Computed values

r²SCAN+rVV10 predicts that Eu<sub>4</sub>OBr<sub>6</sub> [P6<sub>3</sub>mc] has a gap slope with pressure of 70.6 meV/GPa, a theoretical gap slope with log volume of -2.68 eV, a theoretical least direct gap slope with log volume of -2.76 eV, a log moment slope with log volume of 0.01 and a hydrostatic bulk modulus of 37.9 GPa.
r2SCAN predicts that Sr<sub>2</sub>Pt<sub>3</sub>GaSn<sub>4</sub> [P-4m2] has a resistivity times mean free path along worst axis of 29.8 ×10⁻¹⁶ Ω m².
r2SCAN gives Hf<sub>4</sub>Fe<sub>3</sub>Ni [Pmmm] a Curie Weiss temperature of 398 K.
r2SCAN gives FeNi<sub>5</sub> [Cmmm] a field gradient Vzz (Fe) of -0.66 ×10²¹ V/m² and a field gradient's asymmetry (Fe) of 0.18.
r2SCAN predicts that Ca<sub>2</sub>MgAg<sub>3</sub> [P6<sub>3</sub>/mmc] has a shear modulus of 20.5 GPa, a Young's modulus of 54.3 GPa, a Poisson ratio of 0.32, a density of 5.20 g/cm³, a hydrostatic bulk modulus of 50.4 GPa and a universal anisotropy index of 0.37.
r²SCAN+rVV10 gives C<sub>19</sub>H<sub>14</sub>O<sub>2</sub> [P-1] an electrons per atom (filled shells, C 2p) of 2.8, a band centre from the valence band top (filled shells, C 2p) of -4.69 eV, an electrons per atom (filled shells, H 1s) of 0.7, a band centre from the valence band top (filled shells, H 1s) of -5.75 eV, an electrons per atom (filled shells, O 2p) of 4.5 and a band centre from the valence band top (filled shells, O 2p) of -4.71 eV.
r2SCAN gives SrPtZn<sub>4</sub> [P-6m2] a states at the Fermi level of 0.51 per eV per atom.
r²SCAN+U gives Np6PuO12 [P-1] a mean Bader basin volume (Np) of 18.0 Å³, a mean Bader basin volume (Pu) of 19.1 Å³ and a mean Bader basin volume (O) of 13.9 Å³.
r2SCAN gives TiNi<sub>6</sub>Cu [P4/mmm] a resistivity times mean free path along worst axis of 12.1 ×10⁻¹⁶ Ω m² and a spin polarisation of current of -1 %.
r2SCAN gives Sc6Co5Ru [Immm] (remark: metallic, and in good metals electrons carry most of the heat) a bulk over shear modulus of 1.54, a longitudinal sound speed of 5.75 km/s, a transverse sound speed of 3.39 km/s, a mean sound speed of 3.76 km/s, a Debye temperature of 448 K and a minimum lattice thermal conductivity of 1.1 W/(m K).
r2SCAN gives Ba<sub>2</sub>Al<sub>2</sub>Sn<sub>5</sub> [P4/mmm] a colour CIELAB (L*) of 87, a colour CIELAB (a*) of 0.00, a colour CIELAB (b*) of 5 and a colour CIELAB (C*) of 5.
r2SCAN predicts that Co3Ir [P63/mmc] has a colour CIELAB (L*) of 85, a colour CIELAB (a*) of 0.00, a colour CIELAB (b*) of -3 and a colour CIELAB (C*) of 3.
r2SCAN gives Ca<sub>2</sub>N<sub>2</sub>I [C2/c] a field gradient Vzz (Ca) of 2.27 ×10²¹ V/m², a field gradient's asymmetry (Ca) of 0.67, a quadrupole coupling size (Ca) of 2.24 MHz, a highest NQR line (Ca) of 0.457 MHz, a field gradient Vzz (N) of -7.14 ×10²¹ V/m² and a field gradient's asymmetry (N) of 0.12.
HSE06 predicts that Li<sub>4</sub>FeAsO<sub>6</sub> [C2] has a theoretical least direct gap of 3.67 eV.
HSE06 gives CsBa(CO<sub>3</sub>)<sub>2</sub> [C2/c] a theoretical band gap of 0.00 eV.
r²SCAN+U gives Rb<sub>4</sub>Pu<sub>3</sub>O<sub>10</sub> [P2<sub>1</sub>/c] an electrons per atom (filled shells, Rb 4p) of 5.9, a band centre from the valence band top (filled shells, Rb 4p) of -10.43 eV, an electrons per atom (filled shells, Pu 6d) of 1.6, a band centre from the valence band top (filled shells, Pu 6d) of -4.10 eV, an electrons per atom (filled shells, Pu 5f) of 4.8 and a band centre from the valence band top (filled shells, Pu 5f) of -2.44 eV.